r2SCAN+SOC run on AuPd4La2Sb3 (C222), bismuth-for-antimony substitution (4-fold site), 1 in every 9 substituted (remark: doubtful: it includes the strain energy of another functional's geometry) finished: substitution energy E_sub = 0.71 eV
r2SCAN+D3(BJ) run on VZr3Te8 (R-3m) finished: length of lattice vector a = 7.808 Å, c-axis length = 20.85 Å, calculated density = 6.088 g cm⁻³, average nearest-neighbor distance = 2.834 Å, mean interlayer d-spacing = 6.951 Å
rVV10 run on romarchite (stannous oxide), germanium-for-tin substitution, 1 in every 16 substituted finished: mean density of states in a window of roughly ±0.4 eV centred on EF = 0.027 states/eV per atom
WC run on AuCaSrN (P21/m), magnesium-for-calcium substitution, 1 in every 8 substituted (remark: doubtful: it includes the strain energy of another functional's geometry) finished: substitution energy E_sub = 0.60 eV
r2SCAN run on Cd2Zn2Se3Te (Pm), neutral Te-on-Cd antisite (site 3 of 4), 32-atom cell finished: average outward movement of the atoms coordinating the defect site = 0.139 Å, maximum host-atom displacement Δr_max = 0.551 Å
r2SCAN run on GaYLa2N (P4/mmm), neutral gallium-on-lanthanum antisite, 30-atom supercell, referenced to the pure elements (remark: doubtful: the cell's symmetry or starting geometry may have kept it from a lower structure) finished: defect formation energy = 2.29 eV
MS-PBEl run on NbTa2Hf2C5 (I4/mmm), neutral vacant tantalum site, 50-site supercell finished: mean density of states in a window of roughly ±0.4 eV centred on EF = 0.234 states/eV per atom
r2SCAN run on Bi3PS3 (P21/m) finished: calculated largest eigenvalue gap in the neighborhood of the Fermi level = 0.846 eV, calculated gap between the highest occupied and lowest unoccupied levels = 0.846 eV
PBEsol run on Ir2WTi3 (1 0 1) surface (P4/mmm), film thickness 8.8 Å finished: calculated bandgap = 0.00 eV
SOGGA run on CoRh3Ru3 (11-20) surface (R3m), film thickness 6.6 Å finished: mean density of states in a window of roughly ±0.2 eV centred on EF = 1.395 states/eV per atom, DOS spin polarization near EF = -5.87 %, maximum local spin moment = 1.949 μ_B
PBEsol run on Ti5CN4 (I4/mmm), (110) surface, 6.3 Å film finished: workfunction = 3.12 eV
HSE06 run on Y6As2PS3 (P-1), neutral vacant arsenic site, 36-site supercell finished: mean density of states in a window of roughly ±0.4 eV centred on EF = 0.292 states/eV per atom